Simulation summary

* cubic trilithium bismuthide (Fm3̄m, cubic): GGA-PBE bulk modulus 28 GPa
* Sr₂ZrPbO₆ (Amm2, orthorhombic): PBEsol0 calculated band gap 2.65 eV
* strontium gallate (SrGa₂O₄) (Cc, monoclinic): LDA electron effective mass 0.35 electron masses
* alpha-quartz SiO2 (P3221), +1% biaxial strain in the (0001) plane: GGA-PBEsol energy relative to the unstrained cell 0.240 meV/atom, mean in-plane stress, positive in tension 0.721 GPa
* ordered Ta₀.₅Nb₀.₅S₄ (P422, tetragonal): r²SCAN (remark: doubtful: it includes the strain energy of another functional's geometry) formation energy -0.64 eV per atom
* Ru₄CoNiAl₆ (Cmmm, orthorhombic), +1% biaxial strain in the (001) plane: MACE-MPA-0 (machine-learned potential) energy relative to the unstrained cell 2.793 meV/atom, mean in-plane stress, positive in tension 3.392 GPa
* Y₃Sc₂InP₆ (P3m1, trigonal): LDA density of states within about 0.4 eV of the Fermi level 0.183 states/eV per atom
* Ba₂SrTi₃O₉ (P3̄m1, trigonal): rigid-ion Morse (force field) volume 12.6 Å³ per atom
* Co₂CuAl (P4/mmm, tetragonal): PET-OMat-S (machine-learned potential) lowest optical phonon at the zone centre (negative if imaginary) 198.4 cm⁻¹
* nickel(IV) oxide (NiO₂), two-dimensional (2D) nanosheet, +3% biaxial strain in its plane: PW91 calculated smallest direct gap 1.424 eV
* Ni6GaSi2 (P-62m): PET-OMat-S (machine-learned potential) bulk modulus 187 GPa
* FeB-type zirconium monosilicide, +1.12% shear strain between [010] and [100]: LDA density of states within about 0.2 eV of the Fermi level 0.262 states/eV per atom